DFT results

tetragonal MgCuAs (P4/nmm) / DFT (r2SCAN) / phonon band center 156 cm-1 / θ_D (from mean phonon frequency) 298 K / widest gap in the phonon density of states 12 cm-1 / energy of zero-point lattice vibrations 28.9 meV atom⁻¹ / specific heat c_v at 298 K 0.436 J/(g K)
monoclinic Ni3TeO8 (P2) / r²SCAN+U / Ni-projected mean phonon frequency 281 cm-1 / Te-projected mean phonon frequency 241 cm-1 / O-projected mean phonon frequency 454 cm-1
ZnMn2S4 (Fd-3m) / DFT (r2SCAN) / Zn-projected mean phonon frequency 141 cm-1 / Mn-projected mean phonon frequency 184 cm-1 / S-projected mean phonon frequency 225 cm-1
Ti3Rh5 (Pbam) / DFT (r2SCAN) / Ti-projected mean phonon frequency 218 cm-1 / Rh-projected mean phonon frequency 150 cm-1
monoclinic V2O4F (Cc) / r²SCAN+U / V-projected mean phonon frequency 363 cm-1 / O-projected mean phonon frequency 433 cm-1 / F-projected mean phonon frequency 310 cm-1
orthorhombic Ba3Nb16O23 (Cmmm) / DFT (r2SCAN) / Ba-projected mean phonon frequency 96 cm-1 / Nb-projected mean phonon frequency 219 cm-1 / O-projected mean phonon frequency 427 cm-1
cubic platinum disulfide (PtS2) (Fd-3m) / DFT (r2SCAN) / Pt-projected mean phonon frequency 154 cm-1 / S-projected mean phonon frequency 297 cm-1
orthorhombic copper silver selenide (AgCuSe) (Cmcm) / DFT (r2SCAN) / phonon band center 113 cm-1 / θ_D (from mean phonon frequency) 217 K / widest gap in the phonon density of states 0 cm-1 / energy of zero-point lattice vibrations 21.0 meV atom⁻¹ / specific heat c_v at 298 K 0.289 J/(g K)
ZrO2 (Pnma) / DFT (r2SCAN) / Zr-projected mean phonon frequency 231 cm-1 / O-projected mean phonon frequency 456 cm-1
double perovskite Ba2MgWO6 (Fm-3m) / DFT (r2SCAN) / Ba-projected mean phonon frequency 113 cm-1 / Mg-projected mean phonon frequency 299 cm-1 / W-projected mean phonon frequency 197 cm-1 / O-projected mean phonon frequency 417 cm-1
trigonal ZnHfN2 (P3m1) / DFT (r2SCAN) / Zn-projected mean phonon frequency 166 cm-1 / Hf-projected mean phonon frequency 147 cm-1 / N-projected mean phonon frequency 515 cm-1
cubic FrCaBO3 (P2_13) / DFT (r2SCAN) / Fr-projected mean phonon frequency 47 cm-1 / Ca-projected mean phonon frequency 237 cm-1 / B-projected mean phonon frequency 883 cm-1 / O-projected mean phonon frequency 437 cm-1